BaThO3 [Imma, no. 74] by r2SCAN -> formation energy -3.62 eV/atom